## monoclinic Ba₉B₆₀O₂₀ (C2)
DFT (r2SCAN) results
shear elastic modulus: 134 GPa
Young's modulus: 313 GPa